Simulation summary

Q: What does HSE06 give for In on Si's site in 4H-SiC (P63mc) (4H polytype, charge 0, spin 1/2, on the hexagonal site of Si, about C1 symmetry, nucleus: C with 3 Si at 1.84 to 1.86 Å and 1 In at 2.13 Å, 3.47 Å from the atom with the most spin)?
A: The principal ¹³C hyperfine value (smallest in size) is -3.35 MHz, the principal ¹³C hyperfine value (middle in size) is -3.63 MHz, the principal ¹³C hyperfine value (largest in size) is 50.7 MHz and the core-polarization part of the isotropic ¹³C hyperfine coupling is -21.0 MHz.

Task: estimate the HSE06 result for the oxygen-carbon pair (O_i–C_Si) in quartz (silica) (P3221, trigonal) (charge -1, spin 1/2, about C1 symmetry, nucleus: C with 4 O at 1.32 to 1.42 Å, part of the defect, 2.77 Å from the atom with the most spin) (remark: this charge is never the stable one).
Answer: principal ¹³C hyperfine value (smallest in size) -3.19 MHz, principal ¹³C hyperfine value (middle in size) -5.85 MHz, principal ¹³C hyperfine value (largest in size) -7.26 MHz and core-polarization part of the isotropic ¹³C hyperfine coupling 0.57 MHz

Q: What does HSE06 give for a divacancy (V2) (VC–VC) in carbon (Fd-3m, cubic) (charge +1, spin 1/2, about Cs symmetry, nucleus: C with 4 C at 1.54 to 1.56 Å, 4.4 Å from the atom with the most spin) (remark: may be spin-contaminated)?
A: The principal ¹³C hyperfine value (smallest in size) is -13.5 MHz, the principal ¹³C hyperfine value (middle in size) is -13.7 MHz, the principal ¹³C hyperfine value (largest in size) is -21.6 MHz and the core-polarization part of the isotropic ¹³C hyperfine coupling is 2.83 MHz.